First-principles data

| Formula | Space group | System | Functional | Result |
|---|---|---|---|---|
| tetragonal WReO<sub>6</sub> | P4/mmm | - | PET-OMAD-S (machine-learned potential) | shear modulus (Hill average) 126.3 GPa; Young's modulus (Hill average) 322.5 GPa; highest zone-centre vibration of the computed cell 1034 cm⁻¹; Poisson's ratio (Hill average) 0.276; longitudinal speed of sound in a polycrystal 7.548 km/s; transverse speed of sound in a polycrystal 4.197 km/s |
| monoclinic PbCd<sub>3</sub>Se<sub>4</sub> | Cm | biaxially strained by -2.4% in the (100) plane | DFT (LDA) | longest distance from Cd to its first shell of neighbours 2.808 Å; strain normal to the (100) plane 1.744 % |